DFT results

Calculations on monoclinic Ti3V2O9 [C2/c, No. 15] with r²SCAN+U yield a Ti a-axis RMS displacement at 298 K of 0.069 Å, a square root of the b-axis mean-square displacement of Ti at 298 K of 0.063 Å, a 298 K rms displacement ⟨u_c²⟩^(1/2) of titanium atoms of 0.069 Å, a V a-axis RMS displacement at 298 K of 0.057 Å, a square root of the b-axis mean-square displacement of V at 298 K of 0.060 Å and a 298 K rms displacement ⟨u_c²⟩^(1/2) of vanadium atoms of 0.061 Å.